Relaxed structures from a DFT study of these cases:
- an O vacancy with 2 N in place of 2 O beside it near the interface of amorphous SiO2 on amorphous InGaZnO4 (model 2)
- an O vacancy near the interface of amorphous SiO2 on amorphous InGaZnO4 (model 2)

They can include metastable forms and reference structures, such as a clean host or a free molecule. Learned potentials proposed many of the starting structures, and made any amorphous part.

A periodic cell (Ga20In20N2O147Si35Zn20, charge +4, net moment 2 μB), relaxed in r2SCAN:
244
Lattice="11 0 0 0 11 0 0 0 26.7144" pbc="T T T"
O 3.392 9.034 0
Zn 10.257 2.297 0.087
In 8.275 6.073 0.122
In 10.682 8.796 0.223
O 1.139 1.633 0.259
O 5.996 1.833 0.341
O 6.21 9.724 0.276
O 7.534 4.027 0.648
O 9.204 10.728 0.723
O 6.495 7.201 0.841
Ga 2.559 10.552 0.783
Zn 0.38 5.803 1.162
Zn 2.754 7.685 1.364
N 9.255 7.716 1.415
O 1.068 9.752 1.402
O 3.891 6.171 1.71
Zn 4.853 1.941 1.837
Zn 1.941 2.421 1.909
O 9.625 2.576 1.873
O 3.736 0.288 2
O 1.188 4.267 2.039
In 7.677 9.258 1.958
In 5.67 6.477 2.637
O 1.299 6.899 2.65
O 3.582 3.083 2.81
In 7.905 3.509 2.764
O 9.418 5.154 2.947
Zn 9.991 1.037 2.997
In 2.768 5.193 3.152
Ga 9.231 6.961 3.183
O 3.18 8.724 3.223
O 6.138 10.095 3.29
O 0.793 1.71 3.368
O 6.377 1.975 3.352
Ga 4.28 10.155 3.388
O 6.429 4.777 3.547
O 7.4 7.62 3.503
In 10.865 3.712 3.577
O 8.697 10.72 3.566
Ga 1.374 8.355 3.793
Ga 7.043 0.468 4.189
Zn 4.602 2.309 4.329
O 9.233 2.597 4.455
O 4.327 6.146 4.463
O 10.329 7.705 4.501
Zn 1.83 0.756 4.636
O 3.845 0.473 4.69
O 0.817 9.966 4.705
Zn 9.785 9.623 4.811
O 1.465 4.659 5.016
Ga 5.711 4.987 5.27
Zn 6.811 8.327 5.253
O 1.881 7.661 5.519
Ga 3.737 7.514 5.624
O 4.948 8.926 5.555
O 4.461 3.586 5.756
O 6.514 0.709 6.017
In 0.28 6.38 6.139
O 8.324 9.38 6.129
O 2.071 1.878 6.239
Ga 2.585 3.662 6.191
O 6.493 6.562 6.165
O 7.119 4.032 6.3
O 9.536 5.24 6.279
In 9.141 3.129 6.421
In 4.547 10.755 6.544
Ga 1.05 9.636 6.618
O 10.847 0.023 6.98
Ga 7.867 5.68 7.027
O 3.936 6.601 7.201
Zn 6.221 2.607 7.268
O 2.74 9.802 7.274
Zn 7.873 0.106 7.375
Ga 0.764 1.484 7.544
O 10.974 8.33 7.48
O 10.82 3.053 7.617
Ga 9.139 8.697 7.658
O 8.085 1.996 7.97
O 2.68 4.071 7.975
Zn 5.633 6.96 8.076
O 8.603 7.033 8.109
O 0.963 6.044 8.231
O 4.588 0.502 8.497
Ga 2.857 5.907 8.489
Zn 3.368 2.453 8.841
O 6.876 5.486 8.833
O 8.362 9.887 8.84
O 5.512 8.657 8.918
O 5.442 2.977 8.963
Zn 0.171 4.404 8.974
O 1.714 1.392 9.113
In 3.608 9.578 9.187
Ga 0.63 7.753 9.328
O 2.539 7.656 9.618
Ga 8.594 2.52 9.732
O 4.161 5.71 9.848
Ga 8.66 6.075 9.759
O 9.298 4.287 9.855
Ga 5.632 4.558 9.911
O 9.997 1.395 10.072
O 0.428 9.486 10.117
Zn 9.744 10.472 10.166
O 10.299 6.946 10.29
In 5.285 1.282 10.449
In 6.896 8.854 10.466
Ga 0.701 1.887 10.557
O 3.719 2.636 10.8
O 0.989 3.76 10.834
O 7.351 2.02 11.034
O 3.482 10.508 11.024
O 7.838 7.019 11.111
Ga 3.69 6.999 11.239
O 6.026 10.57 11.368
O 8.638 9.647 11.607
Ga 2.755 3.84 11.704
O 6.014 4.644 11.692
In 1.573 10.041 11.766
O 5.325 7.826 11.867
O 0.922 1.034 12.127
Zn 10.753 4.612 12.154
In 9.659 7.862 12.249
O 3.007 5.593 12.294
O 2.743 8.212 12.359
In 7.512 0.266 12.621
Zn 7.038 3.299 12.643
In 6.722 6.299 12.797
In 4.37 9.607 12.849
O 10.841 6.294 12.912
O 0.345 8.995 13.341
Zn 1.479 7.078 13.368
O 6.139 1.861 13.516
O 2.586 3.333 13.451
O 8.202 4.669 13.451
O 10.428 3.383 13.67
O 9.032 0.753 13.806
O 8.18 7.508 13.802
O 2.458 10.477 13.808
In 1.008 1.974 13.976
O 5.694 10.496 14.174
In 3.448 4.989 14.361
O 5.302 6.118 14.412
Si 1.167 9.814 14.522
Si 9.236 4.059 14.591
Si 5.625 1.006 14.821
O 0.176 0.024 14.996
Si 9.523 10.989 15.12
O 2.219 6.475 15.187
O 8.884 9.526 15.22
Si 8.219 8.07 15.331
O 4.165 1.45 15.37
O 8.31 3.022 15.411
O 4.103 8.199 15.567
O 9.922 5.002 15.73
Si 5.338 7.144 15.714
O 1.674 2.39 15.813
O 6.674 8.001 15.822
O 1.515 8.897 15.789
O 6.643 1.158 16.076
Si 2.618 7.769 16.129
O 3.889 3.928 16.223
Si 3.18 2.358 16.276
O 9.081 7.295 16.433
O 9.223 0.789 16.478
Si 8.032 1.874 16.513
Si 9.481 5.859 17.047
O 5.037 6.172 16.97
Si 4.638 4.704 17.512
O 2.711 7.614 17.714
O 3.187 2.046 17.846
O 8.21 5.155 17.757
O 5.939 3.894 17.932
O 8.057 2.494 17.996
O 10.605 6.11 18.184
O 0.885 0.772 18.535
Si 7.468 3.916 18.474
O 3.617 4.766 18.742
Si 2.113 1.763 19.014
Si 2.701 7.878 19.319
O 9.955 9.832 19.315
Si 10.997 0.037 19.678
O 1.411 3.049 19.693
Si 10.907 6.538 19.732
O 3.172 9.371 19.723
O 1.214 7.483 19.796
O 3.038 1.011 20.116
O 7.56 4.039 20.074
O 3.75 6.945 20.104
Si 3.818 5.35 20.259
O 9.723 7.435 20.405
O 10.171 1.135 20.562
O 0.125 5.179 20.601
Si 9.347 8.991 20.603
O 1.075 10.414 20.732
Si 2.669 10.555 20.705
O 5.254 4.988 20.828
O 7.744 9.134 20.899
Si 1.227 4.046 20.952
O 2.659 4.761 21.211
Si 6.647 4.406 21.35
Si 9.602 0.501 21.941
O 9.894 9.864 21.919
O 7.986 0.597 21.973
Si 7.305 10.121 22.126
O 5.706 10.247 22.111
O 6.342 3.069 22.219
O 3.194 10.582 22.237
O 0.829 3.246 22.327
O 7.346 5.494 22.298
Si 4.55 10.838 23.038
O 10.281 1.239 23.206
O 8.828 7.332 23.452
O 4.959 1.301 23.627
Si 0.436 2.291 23.551
Si 5.657 2.782 23.626
Si 8.189 5.844 23.615
O 7.724 9.673 23.641
O 9.493 4.861 23.677
O 4.481 3.862 23.971
O 1.69 1.521 24.247
O 0.864 5.737 24.368
O 2.566 7.967 24.435
Si 8.733 8.646 24.38
O 4.383 10.042 24.468
Si 10.604 4.815 24.816
O 6.743 2.851 24.853
O 10.926 3.186 24.887
O 7.41 5.662 25.007
O 10.137 9.1 25.002
Si 1.923 6.651 25.171
Si 3.815 8.685 25.172
O 5.176 7.81 25.285
Si 3.929 4.337 25.419
O 3.239 5.77 25.461
Si 2.223 1.808 25.745
O 7.84 8.194 25.702
O 2.788 3.299 25.92
Zn 5.279 0.238 26.16
O 3.317 0.693 26.172
Si 6.338 8.242 26.302
Si 6.441 3.286 26.399
O 10.18 5.176 26.358
N 9.11 0.604 26.534
O 5.14 4.258 26.478
O 1.246 7.133 26.589

A periodic cell (Ga20In20N2O147Si35Zn20, charge +4), relaxed in r2SCAN:
244
Lattice="11 0 0 0 11 0 0 0 26.7144" pbc="T T T"
In 8.268 5.855 0.007
O 3.302 8.988 0
O 0.945 1.833 0.216
Zn 10.322 2.974 0.341
In 10.617 8.617 0.268
O 6.062 9.644 0.341
O 5.879 1.73 0.39
O 7.457 3.915 0.672
O 6.548 7.038 0.773
Ga 2.462 10.456 0.864
N 9.615 7.005 1.234
Zn 2.716 7.488 1.166
Zn 0.249 5.895 1.266
O 0.94 9.702 1.462
O 3.913 6.111 1.642
Zn 4.763 1.906 1.906
Zn 1.828 2.491 1.889
O 3.707 0.167 2.041
O 9.484 2.569 1.976
In 7.622 9.625 2.035
O 1.061 4.344 2.085
In 5.678 6.512 2.584
O 1.464 6.988 2.643
O 3.489 3.087 2.78
In 7.846 3.546 2.922
Ga 9.163 6.947 3.091
Zn 9.98 1.174 3.23
In 2.77 5.231 3.151
O 0.79 1.82 3.427
O 6.288 2.022 3.426
O 9.274 5.133 3.376
O 7.416 7.746 3.352
Ga 4.241 10.233 3.533
O 6.334 4.82 3.56
O 6.095 10.144 3.571
O 8.631 10.924 3.731
In 10.862 3.811 3.763
Ga 1.218 8.409 3.813
O 3.197 8.777 3.752
O 10.296 7.878 4.248
Ga 6.99 0.602 4.384
Zn 4.523 2.422 4.376
O 4.311 6.273 4.382
O 9.249 2.639 4.617
Zn 1.785 0.822 4.723
O 0.752 10.076 4.732
O 3.825 0.583 4.785
Zn 9.729 9.693 4.828
O 1.401 4.747 5.083
Zn 6.836 8.447 5.14
Ga 5.636 5.105 5.293
Ga 3.585 7.703 5.419
O 1.686 7.744 5.575
O 4.331 3.755 5.706
O 5.026 8.932 5.883
O 6.491 6.652 6.141
O 8.3 9.42 6.146
O 6.508 0.844 6.19
O 2.007 1.973 6.283
Ga 2.524 3.752 6.274
O 7.041 4.118 6.296
In 0.258 6.409 6.287
In 9.126 3.309 6.542
O 9.466 5.415 6.552
Ga 0.974 9.67 6.644
In 4.525 10.85 6.647
O 10.789 0.082 7.042
O 3.833 6.684 7.011
Ga 7.72 5.752 7.206
O 2.672 9.879 7.294
Zn 6.29 2.685 7.366
Zn 7.988 0.247 7.453
Zn 5.439 7.638 7.546
O 10.867 8.356 7.508
Ga 0.719 1.536 7.603
O 10.847 3.159 7.683
Ga 9.038 8.723 7.715
O 8.154 2.135 8.064
O 2.667 4.154 8.058
O 1.02 6.118 8.296
O 8.226 7.224 8.303
Ga 2.966 6.028 8.467
O 4.51 0.593 8.571
Zn 3.381 2.498 8.895
O 8.374 9.998 8.877
O 5.394 3.04 8.985
O 7.307 5.034 8.953
O 5.431 8.809 8.976
O 1.733 1.409 9.125
Zn 0.406 4.41 9.065
In 3.499 9.709 9.249
Ga 0.667 7.808 9.345
O 2.588 7.701 9.611
Ga 8.697 2.628 9.834
O 4.324 5.834 9.771
Ga 8.719 6.057 9.831
Ga 5.734 4.624 9.903
O 10.057 1.42 10.105
O 0.535 9.558 10.101
O 9.543 4.317 10.212
O 10.261 7.086 10.239
Zn 9.805 10.489 10.184
In 6.923 8.837 10.443
In 5.334 1.324 10.491
Ga 0.771 1.874 10.613
O 3.728 2.585 10.862
O 1.101 3.733 10.868
O 7.403 2.066 11.052
O 3.493 10.554 11.115
Ga 3.772 7.019 11.219
O 7.849 7.004 11.159
O 6.085 10.587 11.344
O 8.692 9.636 11.604
Ga 2.81 3.836 11.746
O 6.005 4.665 11.713
In 1.593 10.024 11.847
O 5.377 7.858 11.887
Zn 10.579 4.576 12.013
O 0.948 1.018 12.185
O 3.11 5.594 12.271
In 9.671 7.855 12.287
O 2.778 8.191 12.345
In 7.576 0.262 12.597
Zn 7.045 3.318 12.647
In 6.738 6.311 12.825
O 10.878 6.254 12.803
In 4.41 9.608 12.86
Zn 1.506 7.025 13.315
O 0.381 8.951 13.398
O 6.204 1.838 13.498
O 2.621 3.353 13.496
O 8.207 4.68 13.463
O 10.43 3.394 13.637
O 9.082 0.736 13.81
O 8.21 7.497 13.846
O 2.509 10.408 13.868
In 1.004 2.02 13.994
O 5.766 10.47 14.169
In 3.498 5.006 14.363
O 5.333 6.141 14.44
Si 9.259 4.064 14.579
Si 1.204 9.779 14.581
Si 5.685 0.985 14.798
O 0.218 0.005 15.019
Si 9.567 10.976 15.128
O 2.242 6.471 15.171
O 8.914 9.521 15.249
O 4.204 1.423 15.283
O 8.351 3.025 15.417
Si 8.249 8.069 15.369
O 4.124 8.185 15.645
O 9.959 5.013 15.703
O 1.712 2.369 15.828
Si 5.37 7.145 15.758
O 6.707 8.001 15.874
O 1.53 8.875 15.865
O 6.675 1.165 16.073
Si 3.24 2.31 16.223
O 3.955 3.878 16.204
Si 2.63 7.732 16.159
O 9.262 0.784 16.48
Si 8.072 1.868 16.509
O 9.121 7.296 16.467
Si 9.531 5.847 17.035
O 5.086 6.135 16.989
Si 4.701 4.65 17.488
O 2.706 7.507 17.741
O 3.284 1.874 17.766
O 8.266 5.139 17.752
O 6.006 3.859 17.923
O 8.118 2.474 18
O 10.673 6.064 18.161
O 0.935 0.598 18.454
Si 7.532 3.897 18.467
O 3.67 4.676 18.708
Si 2.159 1.62 18.89
Si 2.731 7.764 19.344
O 9.996 9.658 19.267
O 1.458 2.965 19.446
Si 0.023 10.892 19.598
Si 10.95 6.414 19.729
O 3.193 9.261 19.746
O 1.26 7.351 19.862
O 3.041 0.918 20.062
O 7.627 4.036 20.067
O 3.804 6.835 20.107
Si 3.859 5.235 20.229
O 10.147 0.996 20.428
O 9.752 7.29 20.418
O 0.149 5.008 20.532
Si 9.363 8.85 20.566
O 1.084 10.332 20.708
Si 2.679 10.474 20.683
Si 1.28 3.87 20.771
O 5.266 4.832 20.841
O 7.753 8.988 20.875
O 2.673 4.618 21.123
Si 6.719 4.406 21.342
Si 9.589 0.389 21.822
O 7.97 0.48 21.868
O 9.894 9.757 21.859
O 0.977 2.896 22.042
Si 7.306 10.003 22.079
O 5.704 10.094 22.137
O 7.354 5.616 22.199
O 3.208 10.532 22.216
O 6.56 3.098 22.299
Si 4.562 10.785 23.018
O 10.286 1.118 23.08
Si 0.533 2.094 23.346
O 5.009 1.267 23.503
O 9.471 4.794 23.507
Si 8.22 5.839 23.531
O 8.94 7.306 23.538
Si 5.733 2.728 23.607
O 7.75 9.627 23.611
O 4.556 3.818 23.9
O 1.667 1.287 24.212
O 0.779 5.787 24.254
O 2.567 7.941 24.401
Si 8.728 8.638 24.421
O 0.138 3.153 24.517
O 4.33 10.069 24.507
Si 10.636 4.679 24.587
O 6.723 2.714 24.924
O 7.408 5.602 24.896
Si 1.899 6.599 25.072
O 10.069 9.216 25.11
Si 3.789 8.668 25.171
Si 3.908 4.256 25.316
O 3.2 5.684 25.324
O 5.148 7.802 25.316
Si 2.06 1.77 25.712
O 2.762 3.208 25.746
O 7.818 8.206 25.726
N 8.988 1.216 25.892
O 8.561 0.224 26.193
O 10.17 4.731 26.176
Zn 5.07 0.146 26.256
O 3.103 0.656 26.297
Si 6.347 3.178 26.445
O 5.065 4.168 26.441
Si 6.33 8.18 26.353
O 1.237 7.039 26.511

A periodic cell (Ga20In20N2O147Si35Zn20, charge +2, net moment 2 μB), relaxed in r2SCAN:
244
Lattice="11 0 0 0 11 0 0 0 26.7144" pbc="T T T"
In 8.255 5.8 0.025
O 3.19 8.996 0.046
O 0.91 1.902 0.21
Zn 10.083 2.824 0.209
O 5.736 1.765 0.379
O 5.978 9.564 0.492
In 10.058 8.941 0.646
O 7.392 3.876 0.681
O 6.552 6.974 0.804
Ga 2.333 10.431 0.938
Zn 2.713 7.424 1.142
Zn 0.255 5.924 1.164
N 9.59 6.912 1.285
O 3.938 6.088 1.676
O 0.87 9.661 1.694
Zn 1.753 2.591 1.846
Zn 4.672 2.02 1.895
O 3.725 0.168 1.973
O 9.524 2.732 2.057
O 1.055 4.423 2.125
In 7.651 9.64 2.057
In 5.67 6.545 2.629
O 1.484 7.029 2.674
O 3.425 3.127 2.817
In 7.803 3.58 2.958
Ga 9.135 6.919 3.131
Zn 9.961 1.222 3.234
In 2.734 5.288 3.182
O 0.777 1.856 3.408
O 6.261 2.058 3.427
O 7.387 7.751 3.393
Ga 4.27 10.29 3.489
O 6.269 4.823 3.597
O 9.177 5.157 3.626
O 6.119 10.184 3.58
In 10.803 3.839 3.712
Ga 1.214 8.549 3.684
O 3.207 8.859 3.76
O 8.621 10.98 3.752
O 10.277 7.889 4.274
Ga 6.995 0.664 4.391
Zn 4.521 2.491 4.378
O 4.286 6.329 4.421
O 3.821 0.635 4.746
Zn 1.785 0.877 4.688
O 9.219 2.616 4.664
O 0.719 10.151 4.703
Zn 9.707 9.715 4.804
O 1.358 4.792 5.122
Zn 6.814 8.498 5.138
Ga 5.604 5.154 5.328
Ga 3.551 7.779 5.41
O 1.655 7.877 5.569
O 4.308 3.792 5.745
O 5.016 8.982 5.904
O 6.492 0.89 6.199
In 0.226 6.475 6.196
O 6.479 6.698 6.17
O 8.286 9.464 6.157
O 2.01 1.99 6.29
Ga 2.488 3.784 6.278
O 7.025 4.172 6.325
In 9.134 3.37 6.543
Ga 0.975 9.65 6.582
In 4.495 10.913 6.615
O 9.474 5.461 6.714
O 3.805 6.751 7.015
O 10.783 0.061 7.068
Ga 7.696 5.794 7.239
Zn 6.291 2.695 7.344
O 2.653 9.941 7.288
Zn 8.03 0.282 7.411
Zn 5.421 7.699 7.537
O 10.842 8.374 7.517
Ga 0.721 1.519 7.592
O 10.832 3.131 7.721
Ga 9.023 8.751 7.713
O 8.158 2.163 8.064
O 2.639 4.172 8.078
O 1.025 6.161 8.257
O 8.166 7.292 8.359
Ga 2.956 6.058 8.454
O 4.501 0.619 8.567
Zn 3.381 2.511 8.881
O 8.367 10.038 8.881
O 5.403 3.058 8.978
Zn 0.45 4.436 9.005
O 7.306 5.062 8.986
O 5.405 8.816 9.013
O 1.734 1.412 9.128
In 3.482 9.74 9.225
Ga 0.662 7.821 9.309
O 2.587 7.725 9.623
Ga 8.712 2.656 9.813
O 4.309 5.837 9.772
Ga 8.732 6.077 9.83
Ga 5.726 4.638 9.903
O 0.542 9.562 10.111
Zn 9.828 10.504 10.144
O 10.048 1.437 10.155
O 9.549 4.338 10.223
O 10.281 7.088 10.244
In 6.954 8.853 10.407
In 5.345 1.331 10.457
Ga 0.773 1.899 10.602
O 3.743 2.604 10.858
O 1.113 3.758 10.857
O 7.416 2.087 11.047
O 3.506 10.575 11.106
O 7.877 7.025 11.177
Ga 3.776 7.05 11.196
O 6.107 10.602 11.346
O 8.722 9.653 11.594
Ga 2.821 3.863 11.725
O 5.991 4.685 11.724
In 1.611 10.039 11.842
O 5.391 7.864 11.884
Zn 10.593 4.603 11.981
O 0.971 1.037 12.177
O 3.111 5.623 12.267
In 9.691 7.87 12.274
O 2.801 8.217 12.351
In 7.638 0.31 12.536
Zn 7.046 3.338 12.627
In 6.747 6.336 12.816
O 10.888 6.264 12.819
In 4.451 9.637 12.822
Zn 1.529 7.033 13.289
O 0.402 8.961 13.407
O 6.26 1.835 13.5
O 2.64 3.373 13.481
O 8.209 4.691 13.469
O 10.443 3.407 13.62
O 9.111 0.737 13.813
O 8.23 7.51 13.852
O 2.527 10.43 13.869
In 1.024 2.037 13.974
O 5.777 10.464 14.183
In 3.525 5.019 14.343
O 5.36 6.146 14.45
Si 9.274 4.072 14.564
Si 1.233 9.788 14.582
Si 5.721 0.981 14.787
O 0.241 0.005 15.035
Si 9.591 10.979 15.131
O 4.237 1.441 15.248
O 2.27 6.477 15.165
O 8.931 9.53 15.271
O 8.377 3.03 15.414
Si 8.278 8.072 15.373
O 9.983 5.013 15.693
O 4.157 8.184 15.675
O 1.738 2.375 15.81
Si 5.399 7.141 15.772
O 6.742 7.988 15.901
O 1.569 8.883 15.868
O 6.696 1.173 16.079
Si 3.268 2.306 16.198
O 3.981 3.875 16.192
Si 2.656 7.728 16.16
O 9.284 0.792 16.482
Si 8.095 1.877 16.507
O 9.168 7.302 16.462
Si 9.562 5.846 17.026
O 5.114 6.125 16.999
Si 4.727 4.635 17.481
O 3.318 1.827 17.726
O 8.284 5.151 17.732
O 2.72 7.473 17.739
O 6.037 3.852 17.916
O 8.152 2.488 17.997
O 10.704 6.041 18.155
O 0.983 0.528 18.436
Si 7.562 3.911 18.465
O 3.694 4.634 18.696
Si 2.206 1.555 18.862
Si 2.777 7.703 19.348
O 10.067 9.571 19.261
O 1.51 2.905 19.409
Si 0.066 10.833 19.59
Si 10.994 6.348 19.733
O 3.226 9.201 19.746
O 1.321 7.259 19.879
O 3.108 0.855 20.018
O 7.668 4.076 20.059
O 3.87 6.775 20.089
Si 3.89 5.172 20.227
O 10.151 0.941 20.362
O 9.821 7.23 20.443
O 0.167 4.919 20.493
Si 9.425 8.79 20.582
Si 1.311 3.793 20.746
O 1.138 10.316 20.709
Si 2.736 10.431 20.68
O 5.279 4.716 20.838
O 7.817 8.878 20.9
O 2.682 4.579 21.099
Si 6.755 4.376 21.358
O 7.945 0.39 21.762
Si 9.569 0.368 21.768
O 9.947 9.749 21.829
O 1.025 2.792 21.985
Si 7.358 9.9 22.103
O 7.305 5.627 22.212
O 5.752 9.855 22.206
O 3.291 10.478 22.194
O 6.692 3.042 22.28
O 10.22 1.16 23.001
Si 4.635 10.651 23.044
Si 0.503 2.072 23.32
O 5.181 1.122 23.401
O 9.412 4.778 23.474
Si 5.836 2.6 23.56
Si 8.181 5.842 23.552
O 8.901 7.305 23.583
O 7.893 9.664 23.621
O 4.588 3.619 23.754
O 1.576 1.225 24.213
O 0.678 5.837 24.212
O 0.176 3.2 24.424
O 2.513 7.917 24.439
Si 8.738 8.622 24.517
O 4.303 10.019 24.539
Si 10.587 4.686 24.556
O 6.752 2.657 24.913
O 3.214 5.545 24.882
O 7.373 5.591 24.912
Si 1.916 6.491 25.013
Si 3.923 4.15 25.128
Si 3.703 8.656 25.232
O 10.063 9.075 25.3
O 5.035 7.758 25.445
Si 2.001 1.728 25.705
O 2.816 3.108 25.666
O 7.7 8.225 25.726
N 9.184 1.29 25.939
O 10.102 4.676 26.132
O 8.367 0.526 26.338
O 2.971 0.561 26.302
O 5.066 4.192 26.273
Si 6.311 3.156 26.404
Si 6.258 8.139 26.431
Zn 4.954 0.071 26.494
O 1.457 6.696 26.538

A periodic cell (Ga20In20N2O147Si35Zn20, charge +5, net moment 1 μB), relaxed in r2SCAN:
244
Lattice="11 0 0 0 11 0 0 0 26.7144" pbc="T T T"
O 3.336 9.025 0.044
In 8.276 6.085 0.131
Zn 10.414 2.738 0.172
In 10.732 8.731 0.219
O 1.125 1.746 0.274
O 5.955 1.903 0.331
O 6.214 9.79 0.264
O 7.482 4.099 0.683
Ga 2.531 10.547 0.831
O 6.481 7.298 0.911
Zn 0.369 5.756 1.21
Zn 2.797 7.638 1.398
N 9.256 7.705 1.414
O 0.933 9.907 1.367
O 3.894 6.101 1.709
O 9.449 2.386 1.755
Zn 4.854 1.897 1.863
Zn 1.96 2.373 1.962
In 7.584 9.109 2.03
O 3.704 0.276 2.055
O 1.149 4.204 2.079
In 5.675 6.373 2.639
O 1.309 6.866 2.63
O 3.59 3.06 2.849
In 7.916 3.456 2.761
O 9.486 5.108 2.871
Zn 10.008 1.031 3.001
In 2.771 5.143 3.168
Ga 9.257 6.903 3.195
O 3.107 8.725 3.178
O 6.111 10.022 3.305
O 0.776 1.712 3.411
O 6.371 1.916 3.351
Ga 4.247 10.112 3.433
O 7.425 7.522 3.54
O 8.693 10.668 3.482
O 6.461 4.716 3.579
In 10.915 3.731 3.727
Ga 1.344 8.286 3.843
Ga 7.041 0.405 4.173
Zn 4.614 2.264 4.362
O 9.248 2.59 4.436
O 4.347 6.103 4.46
O 10.369 7.687 4.467
O 3.839 0.438 4.727
Zn 1.821 0.728 4.669
O 0.817 9.933 4.75
Zn 9.789 9.598 4.785
O 1.496 4.625 5.034
Ga 5.722 4.952 5.297
Zn 6.803 8.281 5.28
O 1.899 7.563 5.508
O 4.923 8.889 5.52
Ga 3.744 7.454 5.648
O 4.484 3.547 5.787
O 6.537 0.635 5.999
O 8.344 9.327 6.103
Ga 2.61 3.632 6.228
O 9.534 5.221 6.17
In 0.278 6.37 6.21
O 6.494 6.53 6.181
O 2.065 1.861 6.257
O 7.131 4.001 6.324
In 9.13 3.099 6.43
In 4.563 10.709 6.572
Ga 1.032 9.678 6.674
O 10.824 0.051 7.005
Ga 7.886 5.655 7.024
O 3.951 6.548 7.215
Zn 6.218 2.6 7.317
O 2.742 9.766 7.289
Zn 7.881 0.077 7.38
O 10.991 8.324 7.48
Ga 0.753 1.505 7.573
O 10.83 3.086 7.59
Ga 9.145 8.662 7.654
O 8.08 1.965 7.971
O 2.692 4.051 8.006
Zn 5.626 6.934 8.122
O 8.692 6.967 8.084
O 0.967 6.027 8.262
O 4.589 0.509 8.502
Ga 2.866 5.888 8.52
O 6.886 5.493 8.837
O 8.373 9.851 8.828
Zn 3.378 2.425 8.87
O 5.519 8.665 8.903
O 5.454 2.973 9.007
Zn 0.168 4.389 9.016
O 1.707 1.393 9.132
In 3.608 9.572 9.213
Ga 0.643 7.746 9.359
O 2.549 7.638 9.631
Ga 8.591 2.502 9.741
O 9.283 4.27 9.805
Ga 8.673 6.062 9.771
Ga 5.657 4.56 9.937
O 4.191 5.718 9.86
O 10.008 1.383 10.048
O 0.449 9.488 10.114
Zn 9.75 10.458 10.166
O 10.304 6.944 10.309
In 5.294 1.279 10.49
In 6.889 8.84 10.484
Ga 0.698 1.879 10.585
O 3.71 2.607 10.826
O 0.986 3.754 10.858
O 7.363 2.007 11.049
O 3.487 10.504 11.043
O 7.84 7.008 11.113
Ga 3.7 6.99 11.265
O 6.033 10.559 11.381
O 8.646 9.638 11.604
Ga 2.765 3.827 11.727
O 6.035 4.632 11.713
In 1.575 10.04 11.786
O 5.334 7.824 11.874
O 0.91 1.025 12.15
Zn 10.825 4.605 12.239
O 3.024 5.579 12.305
In 9.664 7.856 12.266
O 2.751 8.207 12.376
In 7.519 0.243 12.644
Zn 7.063 3.288 12.67
In 6.735 6.289 12.817
O 10.861 6.305 12.936
In 4.372 9.598 12.878
Zn 1.488 7.096 13.412
O 0.349 8.998 13.354
O 6.149 1.849 13.519
O 2.566 3.339 13.472
O 8.214 4.665 13.473
O 10.434 3.368 13.707
O 9.037 0.754 13.821
O 8.186 7.509 13.809
O 2.461 10.477 13.825
In 1.013 1.957 14.009
O 5.712 10.488 14.184
In 3.449 4.986 14.383
O 5.301 6.124 14.416
Si 1.169 9.814 14.542
Si 9.24 4.054 14.621
Si 5.636 1.001 14.831
O 0.179 0.024 15.017
Si 9.524 10.99 15.139
O 2.228 6.475 15.214
O 8.887 9.526 15.226
Si 8.224 8.07 15.342
O 4.17 1.441 15.363
O 8.309 3.024 15.438
O 4.106 8.206 15.577
O 9.935 5.002 15.747
Si 5.34 7.149 15.72
O 1.689 2.385 15.839
O 6.679 8.002 15.827
O 1.515 8.893 15.804
O 6.645 1.158 16.091
O 3.911 3.916 16.231
Si 2.627 7.774 16.153
Si 3.2 2.348 16.286
O 9.086 7.295 16.441
O 9.223 0.786 16.498
Si 8.032 1.872 16.538
O 5.038 6.173 16.972
Si 9.495 5.864 17.061
Si 4.651 4.704 17.518
O 2.722 7.637 17.738
O 8.23 5.156 17.775
O 3.221 2.019 17.852
O 8.059 2.491 18.022
O 5.953 3.906 17.955
O 10.621 6.125 18.194
O 0.902 0.756 18.541
Si 7.483 3.921 18.492
O 3.622 4.771 18.74
Si 2.129 1.757 19.008
Si 2.709 7.887 19.345
O 9.972 9.821 19.325
O 1.42 3.059 19.649
Si 0.007 0.033 19.684
Si 10.916 6.538 19.745
O 1.224 7.483 19.824
O 3.176 9.377 19.767
O 3.038 1.025 20.137
O 7.58 4.057 20.094
O 3.764 6.948 20.117
Si 3.825 5.352 20.256
O 9.725 7.428 20.424
O 10.163 1.126 20.561
O 0.128 5.171 20.605
Si 9.351 8.986 20.607
Si 2.67 10.572 20.731
O 5.254 4.975 20.833
O 1.076 10.431 20.763
Si 1.241 4.038 20.919
O 7.743 9.143 20.897
O 2.663 4.76 21.202
Si 6.649 4.412 21.357
Si 9.614 0.492 21.945
O 9.891 9.853 21.932
O 7.997 0.596 22.013
Si 7.302 10.124 22.124
O 5.703 10.264 22.133
O 6.362 3.066 22.227
O 0.871 3.201 22.282
O 7.313 5.516 22.325
O 3.194 10.62 22.269
Si 4.551 10.854 23.066
O 10.315 1.219 23.209
Si 0.492 2.262 23.515
O 8.872 7.311 23.511
Si 5.67 2.801 23.633
Si 8.175 5.84 23.631
O 7.699 9.642 23.64
O 4.999 1.3 23.698
O 9.446 4.817 23.684
O 4.481 3.879 23.939
O 1.721 1.494 24.259
O 0.775 5.826 24.345
Si 8.709 8.643 24.399
O 2.515 8.018 24.466
O 4.363 10.057 24.503
O 0.014 3.209 24.816
Si 10.6 4.798 24.773
O 6.741 2.922 24.869
O 7.409 5.676 25.035
O 10.072 9.178 25.063
Si 1.877 6.677 25.154
Si 3.776 8.71 25.208
O 5.129 7.822 25.342
Si 3.917 4.366 25.375
O 3.183 5.778 25.395
O 8.324 0.707 25.638
O 7.805 8.192 25.716
Si 2.218 1.827 25.763
O 2.818 3.305 25.898
Zn 5.253 0.299 26.121
O 3.284 0.697 26.232
N 9.274 0.742 26.27
Si 6.31 8.293 26.32
Si 6.404 3.364 26.404
O 5.123 4.355 26.442
O 10.19 5 26.378
O 1.206 7.102 26.6
